DFT results

We ran HSE06 ΔSCF on r2SCAN+rVV10 geometries on a surface Hf atom (bonded to 6 O, and to F of the adsorbate; 1.7 Å below the adsorbate-free surface's top heavy atom; one of 2 alike) beside reacted ClF3 (split into ClF2 (on Hf) and F (on Hf)) on hydroxylated monoclinic HfO2(-111) surface (2.3 terminal OH/nm², 2.3 bridging OH/nm²) (adsorption density 0.76 nm⁻²) (remark: its lab check passed, but had no case like this; other products may be lower; less sure for a transition metal in a compound) and found that its Hf 4f7/2 CLS relative to the substrate component is 0.18 eV.